Calculated properties

* ordered MgGe₀.₅Si₀.₅N₂ (I4̄, no. 82): r²SCAN+D3(BJ)-ATM atomic volume 11.0 Å^3/atom